Within r²SCAN+U, AlO$_3$V (space group P1, no. 1) is found to have a volume of 10.3 Å³ per atom.
Within r²SCAN+rVV10, Ba$_4$OS$_3$ (space group Pmm2, no. 25) is found to have a mean Bader charge (Ba) of 1.46 e, a mean Bader charge (O) of -1.48 e and a mean Bader charge (S) of -1.45 e.
Within r²SCAN shifted to the HSE06 gap, H6 Ru1 U1 (space group No. 166) is found to have a refractive index at long wavelengths of 2.85, an electronic permittivity of 8.10, a refractive index at 589 nm of 3.06, a birefringence at long wavelengths of 0.109, a birefringence at 589 nm of 0.122 and an onset of direct absorption at 1 per μm of 2.44 eV.
Within r²SCAN shifted to the HSE06 gap, CaNpTiO6 (space group P-31c) is found to have an onset of direct absorption at 1 per μm of 4.69 eV, a calculated onset above band gap of 1.09 eV, an onset of direct absorption at 10 per μm of 4.86 eV, a direct absorption at 589 nm of 0.00 per μm and an efficiency of an ideal solar cell 0.5 μm thick by direct absorption of 0.1 %.
Ni5Zn2Ge (space group I4/mmm) was studied in DFT (r2SCAN), where its electrons per atom (filled shells, Ge 4p) equals 3.2 and its band centre from the Fermi level (filled shells, Ge 4p) equals -4.88 eV.
Co$_2$GaY$_5$ (space group I4/mcm, no. 140) was studied in DFT (r2SCAN), where its nearest neighbours (Co–Co) equals 2.24 Å, its nearest neighbours (Y–Co) equals 2.89 Å and its nearest neighbours (Y–Ga) equals 3.16 Å.
Within r²SCAN+U, F$_8$Ni$_3$Rb$_2$ (space group C2/m, no. 12) is found to have a field gradient Vzz (Rb) of -8.75 ×10²¹ V/m², a field gradient's asymmetry (Rb) of 0.36, a quadrupole coupling size (Rb) of 28.3 MHz and a highest NQR line (Rb) of 14.4 MHz.
BaP$_2$Pd$_5$ (space group Immm, no. 71) was studied in DFT (r2SCAN), where its nearest neighbours (Pd–P) equals 2.31 Å and its nearest neighbours (Ba–P) equals 3.36 Å.